At the HSE06 level, Fe interstitial inside the layer of free-standing monolayer 2H-MoS₂ (remark: the same atoms are lower as another defect; such sites, shapes and spins missed their lab check) shows a separation between the Fe atom and its closest neighbour, S, for q = 0 of 2.14 Å and a q_Bader(Fe), charge state 0 of 0.69 e.